Computed values

Q: What does r2SCAN+rVV10 give for Y4GeTe4 (space group C2/m) (evaluated at temperature T = 600 K)?
A: The frequency below which heat is carried in 100 nm grains (50%) is 52 cm-1 and the frequency below which heat is carried in 100 nm grains (90%) is 121 cm-1.

Task: estimate the r²SCAN result for rubidium sodium aluminum fluoride (Rb2NaAl3F12) (space group P21/m) (evaluated at temperature T = 300 K).
Answer: frequency below which heat is carried in 100 nm grains (50%) 168 cm-1 and frequency below which heat is carried in 100 nm grains (90%) 541 cm-1

Task: estimate the r2SCAN+rVV10 result for rubidium gadolinium telluride (RbGdTe4) (space group P4/nbm) (evaluated at temperature T = 300 K).
Answer: frequency below which heat is carried in 100 nm grains (50%) 39 cm-1 and frequency below which heat is carried in 100 nm grains (90%) 82 cm-1

Task: estimate the r2SCAN+U result for LiMnPO4 (space group Cmcm) (evaluated at temperature T = 300 K).
Answer: frequency below which heat is carried in 100 nm grains (50%) 104 cm-1 and frequency below which heat is carried in 100 nm grains (90%) 225 cm-1

Q: What does r2SCAN+U give for MnTiGeO6 (space group P42nm) (evaluated at temperature T = 600 K)?
A: The frequency below which heat is carried in 100 nm grains (50%) is 134 cm-1 and the frequency below which heat is carried in 100 nm grains (90%) is 332 cm-1.

Q: What does r²SCAN give for BaZn2Si2O7 (space group Cmcm) (evaluated at temperature T = 600 K)?
A: The frequency below which heat is carried in 100 nm grains (50%) is 53 cm-1 and the frequency below which heat is carried in 100 nm grains (90%) is 175 cm-1.

Task: estimate the r²SCAN result for wurtzite BP (space group P63mc) (evaluated at temperature T = 300 K).
Answer: frequency below which heat is carried in 100 nm grains (50%) 282 cm-1 and frequency below which heat is carried in 100 nm grains (90%) 393 cm-1

Task: estimate the r²SCAN result for barium hafnium titanium oxide (Ba2HfTiO6) (space group P4mm) (evaluated at temperature T = 600 K).
Answer: frequency below which heat is carried in 100 nm grains (50%) 103 cm-1 and frequency below which heat is carried in 100 nm grains (90%) 341 cm-1